the ionization equilibrium [Mg(HSO4)(H2O)5]⁺ ⇌ H⁺ + [Mg(SO4)(H2O)5] in aqueous media (ligand, in any protonation state: sulfate) was studied in r2SCAN-D4/SMD//B3LYP-D4 with 12 explicit outer waters (remark: the same calculation in ωB97M-V/SMD missed its lab check; the method's mean absolute error on like measurements is 2.6 log units), where its ionisation constant pKa at 25 °C equals -0.9. Within r2SCAN-D4/SMD//B3LYP-D4 with no outer waters and a literature proton hydration energy, the reaction [Zr(C3H2O4)2(H2O)4](aq) ⇌ [Zr(C3H2O4)2(OH)(H2O)2]⁻(aq) + H2O + H⁺(aq) (ligand, in any protonation state: malonate) (remark: the same calculation in ωB97M-V/SMD missed its lab check; the method's mean absolute error on like measurements is 4.0 log units) is found to have an ionisation constant pKa at 25 °C of -1.0. Within r2SCAN-D4/SMD//B3LYP-D4 with 12 explicit outer waters, the addition of H2O to aqueous [B(H3SiO4)(OH)2] with loss of H⁺ to form [B(H3SiO4)(OH)3]⁻ (ligand, in any protonation state: silicate) (remark: the same calculation in ωB97M-V/SMD missed its lab check; the method's mean absolute error on like measurements is 2.6 log units) is found to have an ionisation constant pKa at 25 °C of 6.0. the aqueous equilibrium [Au(C6H5N3)(H2O)]⁺ ⇌ [Au(C6H4N3)(H2O)] + H⁺ (ligand, in any protonation state: benzotriazole) was studied in r2SCAN-D4/SMD//B3LYP-D4 with no outer waters and a literature proton hydration energy (remark: the same calculation in ωB97M-V/SMD missed its lab check; the method's mean absolute error on like measurements is 4.0 log units), where its ionisation constant pKa at 25 °C equals 3.3. Within ωB97M-V/C-PCM//B3LYP-D4 with no outer waters and a literature proton hydration energy, the ionization equilibrium [La(C6H6O7)(H2O)7]⁺ ⇌ H⁺ + [La(C6H5O7)(H2O)6] + H2O in aqueous media (ligand, in any protonation state: citrate) (remark: the same calculation in ωB97M-V/SMD missed its lab check) is found to have an ionisation constant pKa at 25 °C of -2.6. Within PBE0-D3(BJ)/SMD//B3LYP-D4 with 12 explicit outer waters, the reaction [Mn(C2O4)(H2O)4](aq) ⇌ [Mn(C2O4)(OH)(H2O)3]⁻(aq) + H⁺(aq) (ligand, in any protonation state: oxalate) (remark: the same calculation in ωB97M-V/SMD missed its lab check; the method's mean absolute error on like measurements is 2.2 log units) is found to have an ionisation constant pKa at 25 °C of 8.8. the formation of neutral [Hg(C5H7O2)(OH)] from [Hg(C5H7O2)(H2O)3]⁺ in aqueous solution with release of H⁺ and 2 H2O (ligand, in any protonation state: acetylacetonate) was studied in PBE0-D3(BJ)/SMD//B3LYP-D4 with no outer waters and a literature proton hydration energy (remark: the same calculation in ωB97M-V/SMD missed its lab check; the method's mean absolute error on like measurements is 4.1 log units), where its ionisation constant pKa at 25 °C equals -1.5. the aqueous equilibrium [Ge(H3SiO4)2(OH)2] + H2O ⇌ [Ge(H3SiO4)2(OH)3]⁻ + H⁺ (ligand, in any protonation state: silicate) was studied in DLPNO-CCSD(T)/CBS//B3LYP-D4 plus ωB97M-V/SMD solvation with no outer waters and a literature proton hydration energy (remark: the same calculation in ωB97M-V/SMD missed its lab check; the method's mean absolute error on like measurements is 4.4 log units), where its ionisation constant pKa at 25 °C equals 10.2. Within r2SCAN-D4/SMD//B3LYP-D4 with no outer waters and a literature proton hydration energy, the aqueous equilibrium [As(C6H4O2)(OH)] ⇌ [AsO(C6H4O2)]⁻ + H⁺ (ligand, in any protonation state: catecholate) (remark: the same calculation in ωB97M-V/SMD missed its lab check; the method's mean absolute error on like measurements is 4.0 log units) is found to have an ionisation constant pKa at 25 °C of 10.2. Within ωB97M-V/C-PCM//B3LYP-D4 with no outer waters and a literature proton hydration energy, the aqueous equilibrium [La(H3SiO4)(H2O)7]²⁺ ⇌ [La(H3SiO4)(OH)(H2O)6]⁺ + H⁺ (ligand, in any protonation state: silicate) (remark: the same calculation in ωB97M-V/SMD missed its lab check) is found to have an ionisation constant pKa at 25 °C of 6.4. Within PBE0-D3(BJ)/SMD//B3LYP-D4 with 12 explicit outer waters, the reaction [SnCl2(H2O)](aq) ⇌ [SnCl2(OH)]⁻(aq) + H⁺(aq) (remark: the same calculation in ωB97M-V/SMD missed its lab check; the method's mean absolute error on like measurements is 2.2 log units) is found to have an ionisation constant pKa at 25 °C of 3.7. the aqueous equilibrium [Ru(C2H4NO2)2(H2O)2]⁺ ⇌ [Ru(C2H4NO2)2(OH)(H2O)] + H⁺ (ligand, in any protonation state: glycinate) was studied in r2SCAN-D4/SMD//B3LYP-D4 with no outer waters and a literature proton hydration energy (remark: the same calculation in ωB97M-V/SMD missed its lab check; the method's mean absolute error on like measurements is 4.0 log units), where its ionisation constant pKa at 25 °C equals 2.9. Within DLPNO-CCSD(T)/CBS//B3LYP-D4 plus ωB97M-V/SMD solvation with no outer waters and a literature proton hydration energy, the aqueous equilibrium [Au(NO3)(H2O)] ⇌ [Au(NO3)(OH)]⁻ + H⁺ (ligand, in any protonation state: nitrate) (remark: the same calculation in ωB97M-V/SMD missed its lab check; the method's mean absolute error on like measurements is 4.4 log units) is found to have an ionisation constant pKa at 25 °C of 4.3. the addition of H2O to aqueous [Ge(C2H4NO2)2(OH)2] with loss of H⁺ to form [Ge(C2H4NO2)2(OH)3]⁻ (ligand, in any protonation state: glycinate) was studied in ωB97M-V/C-PCM//B3LYP-D4 with no outer waters and a literature proton hydration energy (remark: the same calculation in ωB97M-V/SMD missed its lab check), where its ionisation constant pKa at 25 °C equals 12.9. Within ωB97M-V/SMD//B3LYP-D4 with no outer waters and a literature proton hydration energy, the aqueous equilibrium [Cu(C10H12N2O8)]²⁻ + H2O ⇌ [Cu(C10H12N2O8)(OH)]³⁻ + H⁺ (ligand, in any protonation state: ethylenediaminetetraacetate) (remark: this method missed its lab check; the method's mean absolute error on like measurements is 4.1 log units) is found to have an ionisation constant pKa at 25 °C of 17.1 and a ΔG° of reaction at 25 °C of 97.7 kJ/mol. Within PBE0-D3(BJ)/SMD//B3LYP-D4 with 12 explicit outer waters, the aqueous equilibrium [Zr(H3SiO4)2(OH)2(H2O)3] ⇌ [Zr(H3SiO4)2(OH)3(H2O)]⁻ + H2O + H⁺ (ligand, in any protonation state: silicate) (remark: the same calculation in ωB97M-V/SMD missed its lab check; the method's mean absolute error on like measurements is 2.2 log units) is found to have an ionisation constant pKa at 25 °C of 4.3. the reaction [Cr(NH2OH)(H2O)5]³⁺ ⇌ [Cr(NH2OH)(OH)(H2O)4]²⁺ + H⁺ in aqueous solution (ligand, in any protonation state: hydroxylamine) was studied in PBE0-D3(BJ)/SMD//B3LYP-D4 with 12 explicit outer waters (remark: the same calculation in ωB97M-V/SMD missed its lab check; the method's mean absolute error on like measurements is 2.2 log units), where its ionisation constant pKa at 25 °C equals 0.1. Within LC-ωPBE-D3(BJ)/SMD//B3LYP-D4 with no outer waters and a literature proton hydration energy, the reaction [Mg(C3H2O4)(H2O)4](aq) ⇌ [Mg(C3H2O4)(OH)(H2O)3]⁻(aq) + H⁺(aq) (ligand, in any protonation state: malonate) (remark: the same calculation in ωB97M-V/SMD missed its lab check; the method's mean absolute error on like measurements is 4.1 log units) is found to have an ionisation constant pKa at 25 °C of 17.0. Within PBE0-D3(BJ)/SMD//B3LYP-D4 with 12 explicit outer waters, aqueous [CeF5(H2O)2]⁻ ⇌ [CeF5(OH)]²⁻ + H2O + H⁺ (remark: the same calculation in ωB97M-V/SMD missed its lab check; the method's mean absolute error on like measurements is 2.2 log units) is found to have an ionisation constant pKa at 25 °C of 6.6. the aqueous equilibrium [Ce(C2O4)2(H2O)4]⁻ + H2O ⇌ [Ce(C2O4)2(OH)(H2O)4]²⁻ + H⁺ (ligand, in any protonation state: oxalate) was studied in r2SCAN-D4/SMD//B3LYP-D4 with 12 explicit outer waters (remark: the same calculation in ωB97M-V/SMD missed its lab check; the method's mean absolute error on like measurements is 2.6 log units; Ce's f orbital was held fixed, which can move it by several kJ/mol), where its ionisation constant pKa at 25 °C equals 9.5. Within r2SCAN-D4/SMD//B3LYP-D4 with 12 explicit outer waters, the aqueous equilibrium [Ca(C5H7O2)(H2O)5]⁺ ⇌ [Ca(C5H7O2)(OH)(H2O)3] + H2O + H⁺ (ligand, in any protonation state: acetylacetonate) (remark: the same calculation in ωB97M-V/SMD missed its lab check; the method's mean absolute error on like measurements is 2.6 log units) is found to have an ionisation constant pKa at 25 °C of 11.5. the conversion of aqueous [Sc(C2H7O7P2)(H2O)6]²⁺ to [Sc(C2H6O7P2)(H2O)5]⁺ and H⁺ accompanied by loss of one H2O (ligand, in any protonation state: 1-hydroxyethane-1,1-diphosphonate) was studied in r2SCAN-D4/SMD//B3LYP-D4 with no outer waters and a literature proton hydration energy (remark: the same calculation in ωB97M-V/SMD missed its lab check; the method's mean absolute error on like measurements is 4.0 log units), where its ionisation constant pKa at 25 °C equals -5.4. Within ωB97M-V/SMD//B3LYP-D4 with 12 explicit outer waters, the conversion of aqueous [In(C2HO4)(H2O)5]²⁺ to [In(C2O4)(H2O)4]⁺ and H⁺ accompanied by loss of one H2O (ligand, in any protonation state: oxalate) (remark: this method missed its lab check; the method's mean absolute error on like measurements is 1.6 log units) is found to have an ionisation constant pKa at 25 °C of -3.5 and a ΔG° of reaction at 25 °C of -19.8 kJ/mol. the aqueous equilibrium [Ca(C2HO4)(H2O)6]⁺ ⇌ [Ca(C2O4)(H2O)6] + H⁺ (ligand, in any protonation state: oxalate) was studied in PBE0-D3(BJ)/SMD//B3LYP-D4 with 12 explicit outer waters (remark: the same calculation in ωB97M-V/SMD missed its lab check; the method's mean absolute error on like measurements is 2.2 log units), where its ionisation constant pKa at 25 °C equals 2.0. Within r2SCAN-D4/SMD//B3LYP-D4 with no outer waters and a literature proton hydration energy, the aqueous equilibrium [Sr(C2H6O7P2)(H2O)5] + 2 H2O ⇌ [Sr(C2H5O7P2)(H2O)7]⁻ + H⁺ (ligand, in any protonation state: 1-hydroxyethane-1,1-diphosphonate) (remark: the same calculation in ωB97M-V/SMD missed its lab check; the method's mean absolute error on like measurements is 4.0 log units) is found to have an ionisation constant pKa at 25 °C of 9.6. the ionization equilibrium [Cd(C2HO4)(H2O)5]⁺ ⇌ H⁺ + [Cd(C2O4)(H2O)4] + H2O in aqueous media (ligand, in any protonation state: oxalate) was studied in PBE0-D3(BJ)/SMD//B3LYP-D4 with 12 explicit outer waters (remark: the same calculation in ωB97M-V/SMD missed its lab check; the method's mean absolute error on like measurements is 2.2 log units), where its ionisation constant pKa at 25 °C equals -0.6. the reaction [Hf(C6H6O7)(H2O)5]²⁺ ⇌ [Hf(C6H5O7)(H2O)5]⁺ + H⁺ in aqueous solution (ligand, in any protonation state: citrate) was studied in r2SCAN-D4/SMD//B3LYP-D4 with no outer waters and a literature proton hydration energy (remark: the same calculation in ωB97M-V/SMD missed its lab check; the method's mean absolute error on like measurements is 4.0 log units), where its ionisation constant pKa at 25 °C equals -3.7. Within LC-ωPBE-D3(BJ)/SMD//B3LYP-D4 with no outer waters and a literature proton hydration energy, the ionization equilibrium [Ce(C4H4O6)(H2O)6]⁺ ⇌ H⁺ + [Ce(C4H4O6)(OH)(H2O)5] in aqueous media (ligand, in any protonation state: L-tartrate) (remark: the same calculation in ωB97M-V/SMD missed its lab check; the method's mean absolute error on like measurements is 4.1 log units) is found to have an ionisation constant pKa at 25 °C of 12.0. Within ωB97M-V/SMD//B3LYP-D4 with 12 explicit outer waters, the aqueous equilibrium [Mn(C2H5O7P2)(H2O)4]⁻ ⇌ [Mn(C2H4O7P2)(H2O)4]²⁻ + H⁺ (ligand, in any protonation state: 1-hydroxyethane-1,1-diphosphonate) (remark: this method missed its lab check; the method's mean absolute error on like measurements is 1.6 log units) is found to have an ionisation constant pKa at 25 °C of 4.2 and a ΔG° of reaction at 25 °C of 24.0 kJ/mol. the reaction [Al(C10H13N2O8)(H2O)](aq) ⇌ [Al(C10H12N2O8)]⁻(aq) + H2O + H⁺(aq) (ligand, in any protonation state: ethylenediaminetetraacetate) was studied in PBE0-D3(BJ)/SMD//B3LYP-D4 with 12 explicit outer waters (remark: the same calculation in ωB97M-V/SMD missed its lab check; the method's mean absolute error on like measurements is 2.2 log units), where its ionisation constant pKa at 25 °C equals 1.1. the reaction [Cr(C5H7O2)(H2O)4]²⁺ ⇌ [Cr(C5H7O2)(OH)(H2O)3]⁺ + H⁺ in aqueous solution (ligand, in any protonation state: acetylacetonate) was studied in ωB97M-V/SMD//B3LYP-D4 with no outer waters and a literature proton hydration energy (remark: this method missed its lab check; the method's mean absolute error on like measurements is 4.1 log units), where its ionisation constant pKa at 25 °C equals -0.7 and its ΔG° of reaction at 25 °C equals -4.2 kJ/mol. the ionization equilibrium [In(CH2N5)(CH3N5)(OH)(H2O)3]⁺ ⇌ H⁺ + [In(CH2N5)2(OH)(H2O)3] in aqueous media (ligand, in any protonation state: 5-aminotetrazolate) was studied in r2SCAN-D4/SMD//B3LYP-D4 with no outer waters and a literature proton hydration energy (remark: the same calculation in ωB97M-V/SMD missed its lab check; the method's mean absolute error on like measurements is 4.0 log units), where its ionisation constant pKa at 25 °C equals 5.1.